Crystal  Space group  Case  Theory  Cubic force at classical thermal amplitudes (% of harmonic)  % of heat-carrying phonon scattering from 4ph processes  Percentage of lattice thermal conductivity from wave-like tunnelling
BiCa₂Sr₂SbO  I4mm  at 600 K  r2SCAN+rVV10  22  19  10
MnPO₄F  P1̄  at 300 K  r2SCAN+U  14  8  3
NbS₄  C2/c  at 300 K  r2SCAN+rVV10  16  12  3
Cu₃SrO₄  Cmmm  at 300 K  r2SCAN  20  9  7